Simulation summary

crystal; space group; case; method; remark; log10 of the permeability in atoms/(m s) (100 °C); log10 of the permeability in atoms/(m s) (400 °C); log10 of the permeability in atoms/(m s) (800 °C)
NbN; P-6m2; O migration by the interstitial mechanism, in the fastest direction, along [001], under 1 bar of O2, as if the solution stayed dilute and no compound formed; r2SCAN + harmonic transition-state theory; "not checked against measurements; a lower path may have been missed"; -31.3; -9.4; 0.7